DFT results

SCAN gives a neutral Ir vacancy in IrBiTe in P213 (48-atom cell, from the pure elements) (remark: doubtful: it includes the strain energy of another functional's geometry) a defect formation energy of 2.23 eV.
r2SCAN gives PtS2 in Fd-3m an energy of formation of -0.47 eV/atom. In experiments on PtS2 (P-3m1), the formation enthalpy is -26 kcal/mol, or -0.376 eV/atom (298 K).
PBEsol gives the (010) NiCo2Se4 surface in C2/m (5.3 Å thick) a net moment of 0.13 μB/atom.
optB88-vdW predicts that an In substitutional on Zn (InZn) in kesterite-type Cu2ZnGeTe4 (sublattice concentration 1/4) (remark: doubtful: it includes the strain energy of another functional's geometry) has a substitution energy of 0.35 eV.